{"formula": "clean m-HfO2(001)", "case": "Cl atom (bonded to Ta; Cl-Ta 2.31 Å) of intact adsorbed TaCl5, surface concentration Γ = 0.95 nm⁻²", "xc": "HSE06 ΔSCF on r²SCAN+rVV10 geometries", "remark": "its lab check passed, but had no case like this; the surface is metastable, as it has a lower form; at best metastable, as a reacted form is lower", "Cl 2p3/2 BE (vs. E_vac of the adsorbate-free surface, one-point calibration to experiment) [eV]": 204.58}
{"formula": "hydroxylated wurtzite ZnO(0001), with 5.6 bridging OH per nm²", "case": "Cl atom (bonded to O and Zn of the surface; accepting an H bond from O) of reacted Cl2 (split into Cl (on Zn) and Cl (on O and Zn)), coverage 0.92 per nm²", "xc": "HSE06 ΔSCF on r²SCAN+rVV10 geometries", "remark": "its lab check passed, but had no case like this; the slab has an unscreened polarization field; the slab's own field lowers the top's lines by roughly 0.2 eV against the substrate's; other products may be lower; less sure, as electrons probably drifted into a level that the hole pulls down", "Cl 2p3/2 BE (vs. E_vac of the adsorbate-free surface, one-point calibration to experiment) [eV]": 204.06}